DFT results

- HfTiZnC in #160: DFT (r2SCAN) absorption of a small sphere in water (400 to 700 nm) 15 μm²/μm³, absorption of a small sphere in water (700 to 1350 nm) 5.1 μm²/μm³
- Ca2InBi4 in #139: r2SCAN+rVV10 nearest neighbours (Bi–Bi) 3.39 Å, nearest neighbours (Ca–In) 3.39 Å